According to r2SCAN+SOC, KAgZnCl4 [P21/m] has a magnitude of the valence-band spin splitting of 0.00 meV, a linear-in-k valence-band spin-splitting parameter of 0.00 eV Å, a spin-splitting energy ΔE (CB) of 0.00 meV and a spin-splitting coefficient αCB of 0.00 eV Å.
At the r2SCAN level, SrCePt2As2 [P-3m1] shows an E_form of -1.3 eV per atom.
According to r2SCAN, SrGa3CmO7 [Cmm2] has an E_form of -2.6 eV per atom.
According to r2SCAN, Sc2Rh5InSi2 [P4/mbm] has a real part of the dielectric constant at a wavelength of 633 nm of 2.7 and an imaginary part of the dielectric function at 633 nm of 18.
At the r2SCAN level, ZrAsTe [Immm] shows a wavelength of the reflectance dip of 550 nm and a R at the reflectance dip of 39 %.
According to r2SCAN+rVV10, SrAl2Te4 [I422] has an average QTAIM atomic volume of Sr of 21.6 Å^3, an average QTAIM atomic volume of Al of 8.0 Å^3 and an average QTAIM atomic volume of Te of 47.6 Å^3.
According to r2SCAN+U, Ce2Br5F2 [Cmmm] has an E_form of -2.6 eV per atom.
According to r2SCAN, La2Pd3ZnAs4 [P-4m2] has a ρλ product along the least favorable axis of 41.5 ×10⁻¹⁶ Ω m².